Computed values

Within r²SCAN+rVV10, cubic Sr4Bi3Te [Im-3m, no. 229] is found to have a width of the hyperbolic energy window of 0.00 eV, a chroma in the L*a*b* color space of 14, a CIELAB L* of 54, a CIE a* of -4, a b* value of 13 and a smallest principal value of ħω_p of 4.77 eV.
Within DFT (r2SCAN), tetragonal UNi2Si2 [I4/mmm, no. 139] is found to have a width of the hyperbolic energy window of 0.00 eV, a chroma in the L*a*b* color space of 12, a CIELAB L* of 75, a CIE a* of -1, a b* value of 12 and a smallest principal value of ħω_p of 2.49 eV.
Within DFT (r2SCAN), orthorhombic Li2Rh3Si5 [Ibam, no. 72] is found to have a width of the hyperbolic energy window of 0.00 eV, a chroma in the L*a*b* color space of 5, a CIELAB L* of 73, a CIE a* of 4, a b* value of 3 and a smallest principal value of ħω_p of 2.10 eV.
Within DFT (r2SCAN), orthorhombic CuAl5 [Cmcm, no. 63] is found to have a width of the hyperbolic energy window of 0.00 eV, a chroma in the L*a*b* color space of 1, a CIELAB L* of 95, a CIE a* of 0.00, a b* value of 0.0 and a smallest principal value of ħω_p of 7.50 eV.
Within DFT (r2SCAN), orthorhombic Pt2Al3Ge [Pnma, no. 62] is found to have a width of the hyperbolic energy window of 0.00 eV, a chroma in the L*a*b* color space of 31, a CIELAB L* of 84, a CIE a* of 3, a b* value of 31 and a smallest principal value of ħω_p of 5.55 eV.
orthorhombic RuIr3O8 [Immm, no. 71] was studied in DFT (r2SCAN), where its width of the hyperbolic energy window equals 0.00 eV, its chroma in the L*a*b* color space equals 22, its CIELAB L* equals 52, its CIE a* equals 21, its b* value equals 7 and its smallest principal value of ħω_p equals 2.59 eV.
orthorhombic Y2Pt3Al5 [Cmc21, no. 36] was studied in DFT (r2SCAN), where its width of the hyperbolic energy window equals 0.00 eV, its chroma in the L*a*b* color space equals 4, its CIELAB L* equals 74, its CIE a* equals 2, its b* value equals 4 and its smallest principal value of ħω_p equals 1.76 eV.
Ca4Mg13Al12 [I-43m] was studied in DFT (r2SCAN), where its width of the hyperbolic energy window equals 0.00 eV, its chroma in the L*a*b* color space equals 2, its CIELAB L* equals 90, its CIE a* equals -1, its b* value equals -2 and its smallest principal value of ħω_p equals 3.48 eV.